compound  symmetry  system  theory  remark  result
low-cristobalite SiO2(101) (single-silanol coverage: 4.9 nm⁻²)  -  loss peak (mostly the bend of OH bonded to Hf and Si) in the infrared difference spectrum (after less before, reacting groups only, field normal to the surface, 20 cm-1 line width) of the step O-HfCl3* + H2 → O-HfHCl2* + HCl (earlier: HfCl4 binds at O-H and loses Cl as HCl), lateral cell size 1.6 nm²  r²SCAN+rVV10  such values missed their lab check in r2SCAN+rVV10; the product may have lower forms  ν̃_harm 1136 cm^-1
Si(110) with adsorbed H covering the rest of the surface  -  loss peak (mostly the Si-H stretch of SiH bonded to three Si) in the infrared difference spectrum (after less before, reacting groups only, field normal to the surface, 20 cm-1 line width) of the step H2O(g) → OH* + H* (at two bonded surface atoms (bare Si and bare Si)), lateral cell size 1.3 nm²  r²SCAN+rVV10  the product may have lower forms  ν̃_harm 2133 cm^-1
4H-SiC  P63mc  Si on C's site next to a vacancy of C, 4H polytype, charge +1, C1 symmetry, local vibrational mode: the highest of 2, in a phonon gap  HSE06 at r²SCAN's lattice  its lab check passed, but had no case like this  ν_harm 663 cm^-1
β-Si3N4(10-10) with 4.5 NH2 and 4.5 NH per nm²  -  band of the rock of CH3 bonded to Si (mixed with the antisymmetric Si-C stretch of CH3 bonded to Si; motion of the slab's own bonds; the 3rd highest in wavenumber of 3 such; 2 modes per cell) at the reacting site after the step N-H* + SiMe3(NMe2) → N-SiMe3* + HNMe2, 1.3 nm² cell  r²SCAN+rVV10  such values missed their lab check in r2SCAN+rVV10; the product may have lower forms; less sure, as it couples to atoms that were held  intensity-weighted band centre (harmonic) 662 cm^-1
bare Mo(110)  -  band of the bend of CH bonded to two C and three Mo (mixed with the bend of CH bonded to two C, Mo and Pt; the 2nd highest in wavenumber of 4 such; one mode per cell) at the reacting site after the step Pt(MeCp)Me3 → Pt(MeCp)Me2* + Me*, 1.1 nm² cell  r²SCAN+rVV10  such values missed their lab check in r2SCAN+rVV10; other bonds also changed, which the equation doesn't show; the product may have lower forms  ν̃_harm 1080 cm^-1
Ru(0001), with a quarter layer of O in hcp hollows (2×2)  -  band of the antisymmetric deformation of CH3 bonded to Pt (mixed with the bend of CH bonded to two C and Pt; 6 modes per cell) at the reacting site after the step Pt(MeCp)Me3 → C9H15Pt* + H* (Pt(MeCp)Me3 dissociates at a C-H bond of the ring's methyl), lateral cell size 1.0 nm²  DFT (PBEsol)  such values missed their lab check in r2SCAN+rVV10; the product may have lower forms  intensity-weighted band centre (harmonic) 1387 cm^-1
cubic carbon  Fd-3m, cubic  complex of the C self-interstitial and the C self-interstitial, charge -1, C1 symmetry, further mode above the host's phonon bands: the 2nd highest of 3, largest on a C with 4 C as neighbours  r2SCAN meta-GGA  -  ν_harm 1478 cm^-1
baddeleyite (zirconia)  -  Zr-site Si, charge -1, C1 symmetry, local vibrational mode: the 2nd highest of 2, mainly a stretch of O-Si  HSE06 at r²SCAN's lattice  its lab check passed, but had no case like this; may lie within the host's longitudinal optical band  ν_harm 859 cm^-1
hydroxylated monoclinic HfO2(-111), with 2.3 terminal OH and 2.3 bridging OH per nm²  -  band of the bend of OH bonded to Hf and In (the lower in wavenumber of 2 such; one mode per cell) at the reacting site after the step O-H* + InMe3 → O-InMe2* + CH4, 1.3 nm² cell  DFT (PBEsol)  such values missed their lab check in r2SCAN+rVV10; another conformer than in r2SCAN+rVV10; noisy force constants; the product may have lower forms  ν̃_harm 581 cm^-1
tetragonal SrTiO3  I4/mcm  interstitial H, charge +1, C1 but nearly C2v symmetry, local vibrational mode: the highest of 2, mainly a stretch of O-H  HSE06 at r²SCAN's lattice  the perfect host has unstable modes in r2SCAN  ν_harm 3709 cm^-1
amorphous InGaZnO4 with 6.9 OH/nm²  -  loss peak (mostly the O-H stretch of OH bonded to Ga) in the infrared difference spectrum (after less before, reacting groups only, field normal to the surface, 20 cm-1 line width) of the step O-HfCl3* + H2O → O-HfCl2(OH)* + HCl (earlier: HfCl4 binds at O-H and loses Cl as HCl), lateral cell size 1.2 nm²  r²SCAN+rVV10  such values missed their lab check in r2SCAN+rVV10; one small patch, and a learned potential made the glass; other bonds also changed, which the equation doesn't show; the product may have lower forms  ν̃_harm 3798 cm^-1
cubic indium oxide  -  complex of In-site Si and the O self-interstitial, charge +1, C1 symmetry, local vibrational mode: the 2nd highest of 5 found about its light atoms, mainly a stretch of O-Si  r2SCAN meta-GGA  its lab check passed, but had no case like this  ν_harm 790 cm^-1; harmonic LVM frequency ω with ³⁰Si instead of ²⁸Si as the defect Si atom 784 cm^-1; ω_harm (¹⁶O→¹⁸O, one O at 1.70 Å from defect Si) 762 cm^-1
hydroxylated hexagonal La2O3(0001) at a coverage of 10.0 OH per nm²  -  band of the bend of OH bonded to three La (the highest in wavenumber of 3 such; one mode per cell) at the reacting site after the step O-H* + HfCl4 → O-HfCl3* + HCl, lateral cell size 1.2 nm²  r²SCAN+rVV10  such values missed their lab check in r2SCAN+rVV10; one of several forms of this termination; the product may have lower forms  ν̃_harm 698 cm^-1; harmonic frequency of the deuterated isotopologue (D replacing H) 516 cm^-1
zinc-blende AlAs  F-43m  interstitial H next to interstitial H, charge 0, nearly D2d symmetry, local vibrational mode: the 2nd highest of 3, mainly a rattling of the whole H2 molecule, 2-fold degenerate  RPBE at r²SCAN's lattice  -  harmonic frequency calculated in the 64-atom host supercell with one k-point 702 cm^-1
aluminum nitride  -  complex of Al-site B and Al-site Y, charge +1, Cs symmetry, local vibrational mode: the highest of 2, mainly a stretch of N-B  HSE06 at r²SCAN's lattice  -  ν_harm 1120 cm^-1
uncovered (0001) face of cobalt  -  band of the bend of CH bonded to two C and Co (the 3rd highest in wavenumber of 3 such; 2 modes per cell) at the reacting site after the step aniline → NHPh* + H* (aniline dissociates at a bond to H), lateral cell size 0.8 nm²  DFT (PBEsol)  such values missed their lab check in r2SCAN+rVV10; the product may have lower forms  intensity-weighted band centre (harmonic) 723 cm^-1
zinc-blende GaP  F-43m  N on P's site next to O on P's site, charge +1, Cs symmetry, local vibrational mode: the 3rd highest of 6, shared by the defect's N and O  RPBE at r²SCAN's lattice  -  harmonic frequency calculated in the 64-atom host supercell with one k-point 432 cm^-1
germanium  -  complex of a substitutional Si impurity and a Li interstitial defect, at the measured lattice, charge +1, C2v symmetry, local vibrational mode: the highest of 6, shared by the defect's Si and Li  RPBE  -  harmonic frequency calculated in the 64-atom host supercell with one k-point 387 cm^-1
bare Cu(110)  -  band of the antisymmetric C-H stretch of CH3 bonded to Si (6 modes per cell) at the reacting site after the step SiMe3(NMe2) → SiMe3* + NMe2*, 1.1 nm² cell  DFT (PBEsol)  such values missed their lab check in r2SCAN+rVV10; the product may have lower forms  intensity-weighted band centre (harmonic) 3004 cm^-1
hydroxylated α-Al2O3(0001) (15.3 bridging OH/nm²)  -  band of the bend of OH bonded to two Al (the highest in wavenumber of 4 such; one mode per cell) at the reacting site after the step O-SiMe3* + ZnEt2 → O-ZnEt* + SiMe3Et (earlier: SiMe3(NMe2) binds at O-H and loses NMe2 as HNMe2), lateral cell size 1.4 nm²  rev-vdW-DF2  such values missed their lab check in r2SCAN+rVV10; the product may have lower forms  ν̃_harm 974 cm^-1
bixbyite yttrium oxide  -  complex of Y-site Si and a H interstitial defect, charge 0, C3 symmetry, local vibrational mode: the 2nd highest of 4, a bend or wag of H across its bond to Si, 2-fold degenerate  r2SCAN meta-GGA  the structure may be metastable in r2SCAN  ν_harm 920 cm^-1; harmonic frequency from the reduced set of displacements used to compare functionals 922 cm^-1; ω_harm (defect H → D) 675 cm^-1
HZO  Pc, monoclinic  complex of O-site N and Hf-site Si, polar orthorhombic phase, Hf and Zr in alternate (001) planes, charge -1, at a 4-fold site of O, C1 symmetry, local vibrational mode: the 3rd highest of 3  PBEsol at r²SCAN's lattice  its lab check passed, but had no case like this  ν_harm 824 cm^-1
zinc-blende InP  F-43m  Mg on In's site next to P on In's site, charge +1, Cs symmetry, local vibrational mode: the 3rd highest of 12 found about its light atoms  RPBE at r²SCAN's lattice  further local modes may be missing  harmonic frequency calculated in the 64-atom host supercell with one k-point 380 cm^-1
gallium arsenide  -  complex of Ga-site Cu and As-site N, charge -2, C3v symmetry, local vibrational mode: the 2nd highest of 2  r2SCAN meta-GGA  -  ν_harm 394 cm^-1; harmonic frequency calculated in the 64-atom host supercell with one k-point 399 cm^-1; ν̃_harm (¹⁴N → ¹⁵N at the defect's N) 381 cm^-1
zinc selenide  -  complex of Zn-site Al and Zn-site Li, charge 0, Cs symmetry, local vibrational mode: the 4th highest of 6, shared by the defect's Al and Li  r2SCAN meta-GGA  -  ν_harm 358 cm^-1
wurtzite GaN  P63mc  Mg on Ga's site next to interstitial Be, charge +1, Cs symmetry, local vibrational mode: the 7th highest of 8, mostly of atoms other than the defect's Be, in a phonon gap  r2SCAN meta-GGA  its lab check passed, but had no case like this  ν_harm 369 cm^-1; harmonic wavenumber (²⁶Mg in place of ²⁴Mg at a Mg 2.26 Å from the defect's Be) 365 cm-1
uncovered (110) face of tungsten  -  band of the W-C stretch of CH bonded to two C and W (mixed with the symmetric W-C stretch of CH bonded to two C and two W; C-C stretch of CH bonded to two C and W; the lower in wavenumber of 2 such; one mode per cell) at the reacting site after the step RuCp2 → Ru(C5H5)* + C5H5*, lateral cell size 1.1 nm²  rev-vdW-DF2  such values missed their lab check in r2SCAN+rVV10; the product may have lower forms  ν̃_harm 340 cm^-1
CuAu-type InGaAs2  -  complex of a Ga vacancy and a H interstitial defect, In and Ga in alternate (001) planes (the real alloy is mostly random), charge -2, Cs symmetry, local vibrational mode: the highest of 3, mainly a stretch of As-H  RPBE at r²SCAN's lattice  -  harmonic frequency calculated in the 64-atom host supercell with one k-point 2120 cm^-1